First-principles data

C18H6Br2N2O2 (space group P21/c) by r²SCAN+rVV10 -> DOS effective mass md* of the conduction band 5.6 m₀, effective density of states at the conduction band edge at 300 K 3.3e+20 cm^-3, E_CB2 − E_CB1 0.00 eV, hole effective mass 2.3 m₀, DOS effective mass m*_DOS (holes) 5.5 m₀, hole effective density of states (Nv) at 300 K 3.2e+20 cm^-3
rutile MgF2 (space group P42/mnm) by r2SCAN -> first-order pressure coefficient of the electronic gap 66.3 meV/GPa, calculated band-gap deformation potential dE_g/d ln V -6.94 eV, calculated derivative of the smallest direct gap with respect to ln V -6.94 eV, inverse volume compressibility 105 GPa; vs experimental value: bulk modulus 99.1 GPa
C12H8FeN2 (space group P21/m) by HSE06 -> calculated band-gap energy 4.37 eV
Rb₃TaBr₂F₆ (space group C2/m) by r2SCAN -> heat of formation -2.95 eV atom⁻¹
Ba₆PdPtAg₂ (space group P2₁/c) by r2SCAN -> volume 41.0 Å^3/atom
C₁₅H₁₀Cl₃HgN₃O (space group P1̄) by r²SCAN+rVV10 -> distance between the nearest nitrogen and hydrogen atoms 1.02 Å, distance between the nearest carbon and hydrogen atoms 1.08 Å, distance between the nearest carbon and oxygen atoms 1.23 Å, distance between the nearest carbon and nitrogen atoms 1.32 Å, minimum C–C interatomic distance 1.37 Å, distance between the nearest carbon and chlorine atoms 1.74 Å
Pt₂ZrIn (space group P6₃/mmc) by r2SCAN -> ⟨ε2^inter⟩ (800–2500 nm) 16
HgZnNiF₆ (space group P3̄1c) by r²SCAN+U -> elastic stiffness constant C11 139 GPa, elastic stiffness constant C12 88.0 GPa, elastic stiffness constant C13 75.6 GPa, elastic stiffness constant C33 89.7 GPa, elastic stiffness constant C44 26.4 GPa, elastic stiffness constant C15 6.9 GPa